DFT results

According to r2SCAN meta-GGA, tetragonal titanium aluminide (P4/mmm, No. 123) (L1₀ structure, [100] tensile loading, all other stress components relaxed) (remark: run without spin, though a magnetic state lies lower at the highest stress) has an energy relative to the unstrained structure at 1% tensile strain of 0.7 meV per atom, an energy relative to the unstrained structure at 2.5% tensile strain of 4.3 meV per atom, an energy relative to the unstrained structure at 5% tensile strain of 17.0 meV per atom, an energy relative to the unstrained structure at 7.5% tensile strain of 37.7 meV per atom, an energy relative to the unstrained structure at 10% tensile strain of 65.5 meV per atom and an energy relative to the unstrained structure at 12.5% tensile strain of 99.2 meV per atom.
At the r2SCAN meta-GGA level, tetragonal silica (P4$_{2}$/mnm, No. 136) (rutile structure, uniaxial tensile stress along [100]) shows an energy relative to the unstrained structure at 1% tensile strain of 0.8 meV per atom, an energy relative to the unstrained structure at 2.5% tensile strain of 5.0 meV per atom, an energy relative to the unstrained structure at 5% tensile strain of 19.5 meV per atom, an energy relative to the unstrained structure at 7.5% tensile strain of 42.4 meV per atom and an energy relative to the unstrained structure at 10% tensile strain of 72.1 meV per atom.
According to r2SCAN meta-GGA, an ordered alloy with Se substituting for 1 of 16 Cu atoms in copper (Fm$\bar{3}$m, No. 225) (neutral Cu$_{15}$Se cell of space group Im-3m, uniaxial tension along [110], other stress components relaxed) has an energy relative to the unstrained structure at 1% tensile strain of 0.5 meV per atom, an energy relative to the unstrained structure at 2.5% tensile strain of 2.5 meV per atom, an energy relative to the unstrained structure at 5% tensile strain of 8.3 meV per atom, an energy relative to the unstrained structure at 6.2% tensile strain of 11.8 meV per atom, an energy relative to the unstrained structure at 7.5% tensile strain of 15.5 meV per atom and an energy relative to the unstrained structure at 8.2% tensile strain of 17.5 meV per atom.
At the r2SCAN meta-GGA level, BeTe (F-43m) (in tension along [110], other stresses relaxed) shows an energy relative to the unstrained structure at 1% tensile strain of 0.7 meV per atom, an energy relative to the unstrained structure at 2.5% tensile strain of 4.5 meV per atom, an energy relative to the unstrained structure at 5% tensile strain of 16.9 meV per atom, an energy relative to the unstrained structure at 7.5% tensile strain of 35.9 meV per atom, an energy relative to the unstrained structure at 10% tensile strain of 60.3 meV per atom and an energy relative to the unstrained structure at 12.5% tensile strain of 89.0 meV per atom.
According to r2SCAN meta-GGA, TiB2 (P6/mmm) (AlB2-type structure, in shear on (0001) along [1-100], other stresses relaxed) has an E$_{strain}$ at shear strain γ = 21% of 270.0 meV per atom, an E$_{strain}$ at shear strain γ = 24.5% of 350.8 meV per atom, an E$_{strain}$ at shear strain γ = 28% of 435.4 meV per atom, an E$_{strain}$ at shear strain γ = 31.5% of 522.1 meV per atom and an E$_{strain}$ at shear strain γ = 35% of 607.4 meV per atom.
According to r2SCAN meta-GGA, cubic ruthenium monosilicide (Pm$\bar{3}$m, No. 221) (shear plane (123), shear direction [$\bar{1}$$\bar{1}$1], remaining stresses zero) has an E$_{strain}$ at shear strain γ = 1.4% of 1.0 meV per atom, an E$_{strain}$ at shear strain γ = 3.5% of 6.2 meV per atom, an E$_{strain}$ at shear strain γ = 7% of 26.2 meV per atom, an E$_{strain}$ at shear strain γ = 10.5% of 60.4 meV per atom and an E$_{strain}$ at shear strain γ = 14% of 105.3 meV per atom.
At the r2SCAN meta-GGA level, an ordered alloy with B substituting for 1 of 8 Al atoms in aluminum nitride (P6$_{3}$mc, No. 186) (B4 parent lattice, cell formula Al$_{7}$BN$_{8}$, cell symmetry P3m1, total charge 0, tensile axis [0001], uniaxial stress conditions) (remark: the structure may change to another form before the highest stress) shows an energy relative to the unstrained structure at 19.1% tensile strain of 249.2 meV per atom, an energy relative to the unstrained structure at 20.3% tensile strain of 274.3 meV per atom and an energy relative to the unstrained structure at 21.6% tensile strain of 298.0 meV per atom.
According to r2SCAN meta-GGA, hexagonal SnAu (P6$_{3}$/mmc, No. 194) (NiAs structure, under uniaxial tensile stress along [0001]) has an energy relative to the unstrained structure at 10% tensile strain of 41.5 meV per atom.